According to DFT (r2SCAN), Sc3BeZn2Al3 (C2/m) has a formation energy of -0.41 eV/atom.
According to DFT (r2SCAN), NaAgSe (P42/mmc) has a formation energy of -0.67 eV/atom.
At the hybrid DFT (HSE06) level, CsScMo2O8 (P-3m1) shows a formation energy of -2.46 eV/atom.
According to r²SCANh, TiSi2O6 (C2/c) has a formation energy of -3.11 eV/atom.